Calculations on MgPd2 [Pnma] with r²SCAN yield a plasma energy of 4.7 eV, a root mean square Fermi speed of 0.79 ×10⁶ m/s, a coupling weighted logarithmic mean phonon energy of 14 meV, a coupling weighted root mean square phonon energy of 18 meV, a lambda times mean square phonon energy of 28 meV² and a phonon energy below which half of lambda lies of 14 meV.

Calculations on Mo$_2$V$_2$W [R$\bar{3}$m] with r²SCAN yield a plasma energy (a) of 6.3 eV and a plasma energy (c) of 5.5 eV.

With r²SCAN, we obtain for NZr$_6$ [P$\bar{3}$1m] a plasma energy (a) of 2.4 eV and a plasma energy (c) of 2.7 eV.

Calculations on La3Ga [Pm-3m] with r²SCAN yield a plasma energy of 4.3 eV, a root mean square Fermi speed of 0.36 ×10⁶ m/s, a coupling weighted logarithmic mean phonon energy of 5.2 meV, a coupling weighted root mean square phonon energy of 6.3 meV, a lambda times mean square phonon energy of 150 meV² and a phonon energy below which half of lambda lies of 4.7 meV.

With r²SCAN, we obtain for CaRuAsF [P4/nmm] a plasma energy of 2.7 eV, a root mean square Fermi speed of 0.44 ×10⁶ m/s, a coupling weighted logarithmic mean phonon energy of 16 meV, a coupling weighted root mean square phonon energy of 21 meV, a lambda times mean square phonon energy of 84 meV² and a phonon energy below which half of lambda lies of 18 meV.

Calculations on Al$_2$HfPd$_4$Y [P$\bar{6}$m2] with PBEsol+SOC yield a plasma energy of 4.6 eV, a root mean square Fermi speed of 0.49 ×10⁶ m/s, a states of both spins at Fermi level of 0.59 per eV per atom, an electron phonon coupling lambda of 0.36, a transport electron phonon coupling of 0.38 and a phonon energy below which half of the transport coupling lies of 15 meV.

Calculations on double perovskite Ba$_2$NiO$_6$Os with GGA-PBEsol yield a plasma energy (carriers by spin, majority) of 1.6 eV, a states at Fermi level (carriers by spin, majority) of 0.67 per eV per atom, an electron phonon coupling lambda (carriers by spin, majority) of 0.59, a transport electron phonon coupling (carriers by spin, majority) of 0.63, a plasma energy (carriers by spin, minority) of 1.2 eV and a states at Fermi level (carriers by spin, minority) of 0.094 per eV per atom.

Calculations on CaIn$_5$O$_8$ [F$\bar{4}$3m] with r²SCAN yield a plasma energy of 2.7 eV, a root mean square Fermi speed of 0.64 ×10⁶ m/s, a coupling weighted logarithmic mean phonon energy of 21 meV, a coupling weighted root mean square phonon energy of 25 meV, a lambda times mean square phonon energy of 600 meV² and a phonon energy below which half of lambda lies of 24 meV.